{"compound": "Fe₅Ge", "space_group": "Cmmm", "method": "r²SCAN", "magnetisation [T]": 2.10, "spin polarisation at Fermi level [%]": -42}